DFT results

PtNbS₄, two-dimensional crystal by DFT (PBE) (remark: doubtful: the average over energy may be far from the value at the Fermi level itself, and can even change the other way) -> DOS within ~0.2 eV of EF 0.597 states/eV per atom